According to r2SCAN, Y5As2O10Br (C2/m) has an EFG tensor eigenvalue Vzz for As of -25.0 ×10²¹ V/m², an arsenic electric field gradient (EFG) asymmetry parameter of 0.21, a size of the As NMR quadrupolar coupling CQ of 188 MHz, a highest As NQR frequency of 94.7 MHz, an EFG tensor eigenvalue Vzz for Br of 9.96 ×10²¹ V/m² and a bromine electric field gradient (EFG) asymmetry parameter of 0.26.
At the r2SCAN level, Ni3Fe4 (I4/mmm, No. 139) shows a worst-axis resistivity scaling figure of merit ρ0 × λ of 11.8 ×10⁻¹⁶ Ω m² and a spin polarization P of the electric current of 74 %.